Simulation summary

According to hybrid DFT (HSE06), a sheet of AlB3N2P2 has a computed Eg^dir of 3.285 eV.
At the hybrid DFT (HSE06) level, ordered MgS0.5Se0.5 (R3m, #160) shows a computed Eg^dir of 3.748 eV.